Computed values

4H-SiC, silicon–fluorine complex (Si(C)–F(i)), 4H polytype, charge 0, spin 1/2, on the hexagonal site of C, about Cs symmetry, nucleus: Si with 1 F at 1.90 Å and 4 Si at 2.18 to 2.24 Å, part of the defect and with the most spin | DD-PBE0 on HSE06 geometries (remark: this charge is never the stable one; the isotropic part lacks core polarization) | A_iso(²⁹Si): -24.5 MHz | anisotropic ²⁹Si hyperfine constant b (A∥ = a + 2b): -32.7 MHz
Si, tin–chromium complex (Sn(Si)–Cr(i)), charge +1, spin 5/2, about C2v symmetry, nucleus: Si with 4 Si at 2.34 to 2.36 Å, 4.54 Å from the atom with the most spin, mean of 4 alike | DD-PBE0 on HSE06 geometries (remark: the isotropic part lacks core polarization) | A_iso(²⁹Si): -3.05 MHz | anisotropic ²⁹Si hyperfine constant b (A∥ = a + 2b): -0.22 MHz
HfSiO4 [I41/amd], Co on Hf's site, charge 0, spin 5/2, about Cs symmetry, nucleus: Si with 4 O at 1.58 to 1.66 Å, 3.3 Å from the atom with the most spin | PBEsol on HSE06 geometries (remark: the isotropic part lacks core polarization) | A_iso(²⁹Si): 3.70 MHz | anisotropic ²⁹Si hyperfine constant b (A∥ = a + 2b): -0.28 MHz
zircon (ZrSiO4), lanthanum–lanthanum complex (La(Zr)–La(Zr)), charge -1, spin 1/2, about Cs symmetry, nucleus: Si with 4 O at 1.60 to 1.62 Å, 1.62 Å from the atom with the most spin | DD-PBE0 on HSE06 geometries (remark: the isotropic part lacks core polarization) | A_iso(²⁹Si): 25.3 MHz | anisotropic ²⁹Si hyperfine constant b (A∥ = a + 2b): -0.58 MHz
theta-Al2O3, magnesium–silicon complex (Mg(Al)–Si(Al)), charge +1, spin 1/2, on the Al site with 4 O at a mean 1.77 Å and the Al site with 6 O at a mean 1.93 Å, about C1 symmetry, nucleus: Si with 4 O at 1.62 to 1.67 Å, part of the defect, 4.38 Å from the atom with the most spin | PBEsol on HSE06 geometries (remark: HSE06, which gave the structure, may spread the hole too far; the isotropic part lacks core polarization) | A_iso(²⁹Si): 0.19 MHz | anisotropic ²⁹Si hyperfine constant b (A∥ = a + 2b): -0.14 MHz
alpha-quartz SiO2 [P3221], boron–potassium complex (B(Si)–K(i)), charge +1, spin 1/2, about C1 symmetry, nucleus: Si with 4 O at 1.60 to 1.62 Å, 3.78 Å from the atom with the most spin | PBEsol on HSE06 geometries (remark: the isotropic part lacks core polarization) | A_iso(²⁹Si): 4.93 MHz | anisotropic ²⁹Si hyperfine constant b (A∥ = a + 2b): -0.42 MHz
β-Si3N4, silicon–silicon complex (Si(N)–Si(N)), charge -1, spin 1/2, on the N site with 3 Si at a mean 1.73 Å and the N site with 3 Si at a mean 1.73 Å, about C1 symmetry, nucleus: Si with 3 N at 1.73 Å and 1 Si at 2.19 Å, 3.81 Å from the atom with the most spin | DD-PBE0 on HSE06 geometries (remark: this charge is never the stable one; the isotropic part lacks core polarization) | A_iso(²⁹Si): -36.7 MHz | anisotropic ²⁹Si hyperfine constant b (A∥ = a + 2b): -1.83 MHz
zinc-blende SiGe [F-43m], vacancy of Ge next to a vacancy of Si, an ordered alloy, charge +1, spin 1/2, about Cs symmetry, nucleus: Si with 4 Ge at 2.40 Å, 11.8 Å from the atom with the most spin | DFT-HSE06 (remark: rough, as it's sensitive to the k-mesh; the isotropic part lacks core polarization) | A_iso(²⁹Si): -9.82 MHz | anisotropic ²⁹Si hyperfine constant b (A∥ = a + 2b): -0.78 MHz
sinoite (Si2N2O), fluorine–nitrogen complex (F(O)–N(O)), charge +1, spin 1/2, about Cs symmetry, nucleus: Si with 3 N at 1.68 Å and 1 F at 1.78 Å, 3.17 Å from the atom with the most spin, mean of 2 alike | DFT-HSE06 (remark: the isotropic part lacks core polarization) | A_iso(²⁹Si): 1.72 MHz | anisotropic ²⁹Si hyperfine constant b (A∥ = a + 2b): -0.38 MHz